Computed values

With PBEsol + harmonic transition-state theory on rescaled r²SCAN geometries and vibrations, we obtain for diffusion of interstitial oxygen in TaB$_2$ in P6/mmm, No. 191 (in the fastest direction, within the (001) plane) (remark: not checked against measurements; the real crystal is probably full of vacancies, unlike this ideal one; a lower path may have been missed; most of the impurity would be trapped at vacancies, so a measured diffusivity would be lower) a base-10 logarithm of the diffusivity D (m²/s) at 100 °C of -17.9, a base-10 logarithm of the diffusivity D (m²/s) at 400 °C of -13.0, a base-10 logarithm of the diffusivity D (m²/s) at 800 °C of -10.7, a diffusion E$_a$ (local Arrhenius slope, 400 °C) of 0.82 eV and a base-10 logarithm of the Arrhenius prefactor for diffusion in m²/s at 400 °C of -6.9.
Calculations on diffusion of interstitial fluorine in Ta$_4$N$_5$ in I4/m, No. 87 (on the way F takes a site of N and pushes that atom out, in the slowest direction, within the (001) plane) with PBEsol + harmonic transition-state theory on rescaled r²SCAN geometries and vibrations (remark: not checked against measurements; the barrier for three-dimensional diffusion is at rougher settings; one hop wasn't confirmed by a DFT saddle, so a barrier may be higher; most of the impurity would be trapped at vacancies, so a measured diffusivity would be lower) yield a base-10 logarithm of the diffusivity D (m²/s) at 100 °C of -60.0, a base-10 logarithm of the diffusivity D (m²/s) at 400 °C of -36.4, a base-10 logarithm of the diffusivity D (m²/s) at 800 °C of -25.4, a diffusion E$_a$ (local Arrhenius slope, 400 °C) of 3.93 eV and a base-10 logarithm of the Arrhenius prefactor for diffusion in m²/s at 400 °C of -7.0.
With r²SCAN+rVV10 + harmonic transition-state theory on rescaled r²SCAN geometries and vibrations, we obtain for diffusion of interstitial carbon in AlTiN$_2$ in I4$_1$/amd, No. 141 (at rest C takes a site of N and pushes that atom out, in the fastest direction, within the (001) plane) (remark: not checked against measurements; most of the impurity would be trapped at vacancies, so a measured diffusivity would be lower) a base-10 logarithm of the diffusivity D (m²/s) at 100 °C of -33.1, a base-10 logarithm of the diffusivity D (m²/s) at 400 °C of -21.4, a base-10 logarithm of the diffusivity D (m²/s) at 800 °C of -16.0, a diffusion E$_a$ (local Arrhenius slope, 400 °C) of 1.94 eV and a base-10 logarithm of the Arrhenius prefactor for diffusion in m²/s at 400 °C of -6.9.
With PBEsol + harmonic transition-state theory on rescaled r²SCAN geometries and vibrations, we obtain for a single Cl atom inserted into amorphous Mo$_2$C (mean over cells, no tunneling) (remark: not checked against measurements; a site's energy may be too low, if the glass itself settled; a most stable site has a host atom moved to another place, and a lower one may have been missed; an unconverged hop may be higher; the glass itself settled at a site, which makes this unsure; mostly host atoms move at a saddle, so the prefactor is poor; for H in metallic glasses such barriers are mostly above the measured ones; a learned potential made the glass; may be off by several orders of magnitude) a lg(D/(m²·s⁻¹)) at 25 °C of -63.1, a lg(D/(m²·s⁻¹)) at 100 °C of -51.8 and a lg(D/(m²·s⁻¹)) at 400 °C of -31.7.
With r²SCAN + harmonic transition-state theory, we obtain for diffusion of interstitial bromine in MoN in Pnma, No. 62 (at rest Br takes a site of N and pushes that atom out, in the fastest direction, along [010]) (remark: not checked against measurements; the small cell strains the interstitial, raising its energy; the small cell strains the saddle, raising its energy; the barrier along one axis is at rougher settings; one hop wasn't confirmed by a DFT saddle, so a barrier may be higher; a lower path may have been missed; most of the impurity would be trapped at vacancies, so a measured diffusivity would be lower) a base-10 logarithm of the diffusivity D (m²/s) at 100 °C of -72.1, a base-10 logarithm of the diffusivity D (m²/s) at 400 °C of -43.2, a base-10 logarithm of the diffusivity D (m²/s) at 800 °C of -29.8, a diffusion E$_a$ (local Arrhenius slope, 400 °C) of 4.80 eV and a base-10 logarithm of the Arrhenius prefactor for diffusion in m²/s at 400 °C of -7.3.
With r²SCAN + harmonic transition-state theory, we obtain for diffusion of interstitial fluorine in Nb$_2$N in P$\bar{3}$1m, No. 162 (in the fastest direction, within the (001) plane) (remark: not checked against measurements; the barrier for three-dimensional diffusion is at rougher settings; one hop wasn't confirmed by a DFT saddle, so a barrier may be higher) a base-10 logarithm of the diffusivity D (m²/s) at 100 °C of -15.2, a base-10 logarithm of the diffusivity D (m²/s) at 400 °C of -11.4, a base-10 logarithm of the diffusivity D (m²/s) at 800 °C of -9.7, a diffusion E$_a$ (local Arrhenius slope, 400 °C) of 0.63 eV and a base-10 logarithm of the Arrhenius prefactor for diffusion in m²/s at 400 °C of -6.6.
With RPBE + harmonic transition-state theory on rescaled r²SCAN geometries and vibrations, we obtain for Cl migration by the interstitial mechanism in HfN in Fm-3m (at rest Cl takes a site of N and pushes that atom out) (remark: not checked against measurements; the small cell strains the interstitial, raising its energy; the small cell strains the saddle, raising its energy; most of the impurity would be trapped at vacancies, so a measured diffusivity would be lower) a base-10 logarithm of the diffusivity D (m²/s) at 100 °C of -30.7, a base-10 logarithm of the diffusivity D (m²/s) at 400 °C of -20.2, a base-10 logarithm of the diffusivity D (m²/s) at 800 °C of -15.3, a diffusion E$_a$ (local Arrhenius slope, 400 °C) of 1.74 eV and a base-10 logarithm of the Arrhenius prefactor for diffusion in m²/s at 400 °C of -7.2.
With r²SCAN+rVV10 + harmonic transition-state theory on rescaled r²SCAN geometries and vibrations, we obtain for diffusion of interstitial hydrogen in Ta$_5$N$_6$ in P6$_3$/mcm, No. 193 (no tunneling, in the slowest direction, within the (001) plane) (remark: not checked against measurements; the real crystal is probably full of vacancies, unlike this ideal one; most of the impurity would be trapped at vacancies, so a measured diffusivity would be lower) a base-10 logarithm of the diffusivity D (m²/s) at 100 °C of -44.5, a base-10 logarithm of the diffusivity D (m²/s) at 400 °C of -27.2, a base-10 logarithm of the diffusivity D (m²/s) at 800 °C of -19.2, a diffusion E$_a$ (local Arrhenius slope, 400 °C) of 2.87 eV and a base-10 logarithm of the Arrhenius prefactor for diffusion in m²/s at 400 °C of -5.7.
Calculations on diffusion of interstitial fluorine in WSi$_2$ in I4/mmm, No. 139 (in the fastest direction, within the (001) plane) with PBEsol + harmonic transition-state theory on rescaled r²SCAN geometries and vibrations (remark: not checked against measurements; most of the impurity would be trapped at vacancies, so a measured diffusivity would be lower) yield a base-10 logarithm of the diffusivity D (m²/s) at 100 °C of -10.3, a base-10 logarithm of the diffusivity D (m²/s) at 400 °C of -8.8, a base-10 logarithm of the diffusivity D (m²/s) at 800 °C of -8.1, a diffusion E$_a$ (local Arrhenius slope, 400 °C) of 0.25 eV and a base-10 logarithm of the Arrhenius prefactor for diffusion in m²/s at 400 °C of -6.9.
With PBEsol + harmonic transition-state theory on rescaled r²SCAN geometries and vibrations, we obtain for diffusion of interstitial bromine in RuSi in Pm$\bar{3}$m, No. 221 (on the way Br takes a site of Si and pushes that atom out) (remark: not checked against measurements; the small cell strains the interstitial, raising its energy; the small cell strains the saddle, raising its energy; one saddle of the network is mostly a move of host atoms, with an assumed prefactor; the barrier differs much at the rougher settings that chose the path; most of the impurity would be trapped at vacancies, so a measured diffusivity would be lower) a base-10 logarithm of the diffusivity D (m²/s) at 100 °C of -21.3, a base-10 logarithm of the diffusivity D (m²/s) at 400 °C of -15.2, a base-10 logarithm of the diffusivity D (m²/s) at 800 °C of -12.4, a diffusion E$_a$ (local Arrhenius slope, 400 °C) of 1.01 eV and a base-10 logarithm of the Arrhenius prefactor for diffusion in m²/s at 400 °C of -7.7.
Calculations on B migration by the interstitial mechanism in Mo2C in Pbcn (in the slowest direction, along [010]) with RPBE + harmonic transition-state theory on rescaled r²SCAN geometries and vibrations (remark: not checked against measurements; one saddle of the network is mostly a move of host atoms, with an assumed prefactor; most of the impurity would be trapped at vacancies, so a measured diffusivity would be lower) yield a base-10 logarithm of the diffusivity D (m²/s) at 100 °C of -42.4, a base-10 logarithm of the diffusivity D (m²/s) at 400 °C of -26.1, a base-10 logarithm of the diffusivity D (m²/s) at 800 °C of -18.6, a diffusion E$_a$ (local Arrhenius slope, 400 °C) of 2.70 eV and a base-10 logarithm of the Arrhenius prefactor for diffusion in m²/s at 400 °C of -5.8.
Calculations on diffusion of interstitial helium in Al$_3$Nb in I4/mmm, No. 139 (in the fastest direction, within the (001) plane) with RPBE + harmonic transition-state theory on rescaled r²SCAN geometries and vibrations (remark: not checked against measurements; one hop wasn't confirmed by a DFT saddle, so a barrier may be higher; most of the impurity would be trapped at vacancies, so a measured diffusivity would be lower) yield a base-10 logarithm of the diffusivity D (m²/s) at 100 °C of -17.6, a base-10 logarithm of the diffusivity D (m²/s) at 400 °C of -12.3, a base-10 logarithm of the diffusivity D (m²/s) at 800 °C of -9.8, a diffusion E$_a$ (local Arrhenius slope, 400 °C) of 0.88 eV and a base-10 logarithm of the Arrhenius prefactor for diffusion in m²/s at 400 °C of -5.7.
With RPBE + harmonic transition-state theory on rescaled r²SCAN geometries and vibrations, we obtain for Ar migration by the interstitial mechanism in ScAl in Pm-3m (remark: not checked against measurements; the whole cell distorts at a saddle, so it may depend much on the cell's size; most of the impurity would be trapped at vacancies, so a measured diffusivity would be lower) a base-10 logarithm of the diffusivity D (m²/s) at 100 °C of -12.8, a base-10 logarithm of the diffusivity D (m²/s) at 400 °C of -9.8, a base-10 logarithm of the diffusivity D (m²/s) at 800 °C of -8.4, a diffusion E$_a$ (local Arrhenius slope, 400 °C) of 0.50 eV and a base-10 logarithm of the Arrhenius prefactor for diffusion in m²/s at 400 °C of -6.0.
With PBEsol + harmonic transition-state theory on rescaled r²SCAN geometries and vibrations, we obtain for diffusion of interstitial iodine in Pd in Fm$\bar{3}$m, No. 225 (remark: not checked against measurements; run without spin, though r2SCAN would give the crystal moments; the small cell strains the interstitial, raising its energy; the small cell strains the saddle, raising its energy; one saddle of the network is mostly a move of host atoms, with an assumed prefactor; most of the impurity would be trapped at vacancies, so a measured diffusivity would be lower) a base-10 logarithm of the diffusivity D (m²/s) at 100 °C of -14.0, a base-10 logarithm of the diffusivity D (m²/s) at 400 °C of -10.5, a base-10 logarithm of the diffusivity D (m²/s) at 800 °C of -8.9, a diffusion E$_a$ (local Arrhenius slope, 400 °C) of 0.58 eV and a base-10 logarithm of the Arrhenius prefactor for diffusion in m²/s at 400 °C of -6.2.
Calculations on Ar migration by the interstitial mechanism in Mo3Si in Pm-3n with PBEsol + harmonic transition-state theory on rescaled r²SCAN geometries and vibrations (remark: not checked against measurements; the small cell strains the interstitial, raising its energy; most of the impurity would be trapped at vacancies, so a measured diffusivity would be lower) yield a base-10 logarithm of the diffusivity D (m²/s) at 100 °C of -12.3, a base-10 logarithm of the diffusivity D (m²/s) at 400 °C of -9.8, a base-10 logarithm of the diffusivity D (m²/s) at 800 °C of -8.6, a diffusion E$_a$ (local Arrhenius slope, 400 °C) of 0.42 eV and a base-10 logarithm of the Arrhenius prefactor for diffusion in m²/s at 400 °C of -6.7.
Calculations on a single N atom inserted into amorphous Ru$_{80}$P$_{20}$ (mean over cells, no tunneling) with RPBE + harmonic transition-state theory on rescaled r²SCAN geometries and vibrations (remark: not checked against measurements; for H in metallic glasses such barriers are mostly above the measured ones; a learned potential made the glass; may be off by several orders of magnitude) yield a lg(D/(m²·s⁻¹)) at 25 °C of -26.7, a lg(D/(m²·s⁻¹)) at 100 °C of -22.7 and a lg(D/(m²·s⁻¹)) at 400 °C of -15.5.